Simulation summary

We ran transition-state theory on r2SCAN+rVV10 on the etch step (*Ge)2GeCl2 → the surface without it + GeCl2(g) (GeCl2 leaving; once the site has reacted with 1 Cl2) on Si0.5Ge0.5(100)-(2×1), with one Cl on each dimer atom (at a site where one Ge atom starts bonded to Cl at 2.14, Cl at 2.25, Ge at 2.43, Ge at 2.53 Å, 1.22 nm² cell) (remark: this method missed its lab check on barriers; a lower path may exist; includes the strain of a crowded layer; one random arrangement of the alloy) and found that its log10 of the rate constant of crossing the barrier in s⁻¹ from the start of the path, 25 °C is -0.6, its log10 of the rate constant of crossing the barrier in s⁻¹ from the start of the path, 250 °C is 5.6 and its log10 of the rate constant of crossing the barrier in s⁻¹ from the start of the path, 600 °C is 8.9.

We ran transition-state theory on HSE06-D3(BJ)//r2SCAN+rVV10 on the etch step (*N)2(*NH)Si(NH2) + HF(g) + NH3(g) → (*N)2SiF(NH2)···*NH2 + NH3(g) (HF adding across the Si-N back bond (to *NH), with NH3 as the proton's relay) on β-Si3N4(0001) with 6.0 NH2 and 6.0 NH per nm² (1.50 nm² cell) (remark: r2SCAN+rVV10 missed its lab check on barriers; a lower path may exist) and found that its lg(k/s⁻¹) at 25 °C, reactant already adsorbed is -14.2, its lg(k/s⁻¹) at 250 °C, reactant already adsorbed is -3.3 and its lg(k/s⁻¹) at 600 °C, reactant already adsorbed is 2.5.

We ran transition-state theory on rev-vdW-DF2//r2SCAN+rVV10 on the reaction O-H* + TiI4 → O-TiI3* + HI (first ligand exchange) on α-cristobalite SiO2(101) at a hydroxyl coverage of 4.9 nm⁻² (one OH per silanol Si) (1.63 nm² surface cell) (remark: r2SCAN+rVV10 missed its lab check on barriers) and found that its lg(k/s⁻¹) for passage over the barrier from the adsorbed state at 300 °C is 7.6 and its lg(k/s⁻¹) for passage over the barrier from the adsorbed state at 400 °C is 8.3.

When the reaction Si-H* + HfI4 → Si-HfI3* + HI (ligand exchange on a hydrogen-ended surface) on H-terminated Si(100)-(2×1) with one H per dimer atom (surface cell area 1.18 nm²) is calculated with transition-state theory on HSE06-D3(BJ)//r2SCAN+rVV10 (remark: not checked against measurements), the common logarithm of the rate constant in s⁻¹ for the adsorbed reactant to cross the barrier at 300 °C is 0.8 and the common logarithm of the rate constant in s⁻¹ for the adsorbed reactant to cross the barrier at 400 °C is 2.7.

When the reaction Hf(NMe2)3* → Hf(NMe2)2* + NMe2* (further dissociation; following Hf(NMe2)4 → Hf(NMe2)3* + NMe2*; the grafted Hf is bonded to three Ge of the surface) on unpassivated Ge(100) p(2×2) surface with buckled dimers (surface cell area 1.28 nm²) is calculated with transition-state theory on r2SCAN+rVV10 (remark: not checked against measurements), the log10 of the rate constant in s⁻¹ from an intermediate at 100 °C is -17.8, the log10 of the rate constant in s⁻¹ from an intermediate at 200 °C is -11.6, the log10 of the rate constant in s⁻¹ from an intermediate at 300 °C is -7.5 and the log10 of the rate constant in s⁻¹ from an intermediate at 400 °C is -4.7.

When the reaction Cl* + H* → HCl(g) (recombinative desorption) at neighbouring atoms of two dimers in one row (Ge-Cl and Ge-H) on otherwise clean Si0.75Ge0.25(001)-2×1, strained to the lattice of Si (−1.0%) (2.36 nm² cell) is calculated with transition-state theory on r2SCAN+rVV10 (remark: this method missed its lab check on barriers; one random arrangement of the alloy; the products lie above the transition state; the saddle may be that of another motion), the log10 of the rate coefficient for crossing the barrier, in s⁻¹, at 400 °C is 3.7, the log10 of the rate coefficient for crossing the barrier, in s⁻¹, at 600 °C is 6.2, the log10 of the rate coefficient for crossing the barrier, in s⁻¹, at 800 °C is 7.7 and the log10 of the rate coefficient for crossing the barrier, in s⁻¹, at 1000 °C is 8.8.

We ran transition-state theory on RPBE//r2SCAN+rVV10 on the etch step *CoBr + *Br → CoBr2(g) (the Co is an adatom, and takes Br from the terrace) on Co(0001) with 4.8 Br per nm² on its terrace (0.84 nm² cell) (remark: not checked against measurements; the products lie above the transition state) and found that its log10 of the rate coefficient for barrier crossing in s⁻¹ at 25 °C is 11.4, its log10 of the rate coefficient for barrier crossing in s⁻¹ at 250 °C is 11.8 and its log10 of the rate coefficient for barrier crossing in s⁻¹ at 600 °C is 12.0.

We ran transition-state theory on ωB97M-V//r2SCAN+rVV10 on the reaction H* + H* → H2(g) (recombinative desorption) at two bonded surface atoms (Ga-H and N-H) on otherwise clean In0.25Ga0.75N(10-10) (1.39 nm² cell) (remark: r2SCAN+rVV10 missed its lab check on barriers; one random arrangement of the alloy) and found that its log10 of the rate coefficient for crossing the barrier, in s⁻¹, at 700 °C is 0.4, its log10 of the rate coefficient for crossing the barrier, in s⁻¹, at 900 °C is 2.6 and its log10 of the rate coefficient for crossing the barrier, in s⁻¹, at 1100 °C is 4.2.

When the reaction O-H* + O-Mg(C5H5)* → (O)2Mg* + CpH (later ligand exchange; following O-H* + MgCp2 → O-Mg(C5H5)* + CpH; the grafted Mg is bonded to one O and two OH of the surface) on hydroxylated α-Al2O3(0001), with 15.3 bridging OH per nm² (1.37 nm² cell) is calculated with transition-state theory on ωB97M-V//r2SCAN+rVV10 (remark: r2SCAN+rVV10 missed its lab check on barriers; the products lie above the transition state), the log10 of the rate coefficient for crossing the barrier, in s⁻¹, at 100 °C is 0.1, the log10 of the rate coefficient for crossing the barrier, in s⁻¹, at 200 °C is 2.7, the log10 of the rate coefficient for crossing the barrier, in s⁻¹, at 300 °C is 4.4 and the log10 of the rate coefficient for crossing the barrier, in s⁻¹, at 400 °C is 5.6.

When the reaction CH3* → CH2* + H* (decomposition of an adsorbed fragment; the group's H moves to a surface C atom that is bonded to its site) at two bonded surface atoms (Si-CH3 and bare C) on 4H-SiC(11-20) that is otherwise covered with H (surface cell area 1.07 nm²) is calculated with transition-state theory on ωB97M-V//r2SCAN+rVV10 (remark: r2SCAN+rVV10 missed its lab check on barriers), the log10 of the rate coefficient for crossing the barrier, in s⁻¹, at 1100 °C is 6.1, the log10 of the rate coefficient for crossing the barrier, in s⁻¹, at 1350 °C is 7.2 and the log10 of the rate coefficient for crossing the barrier, in s⁻¹, at 1600 °C is 8.0.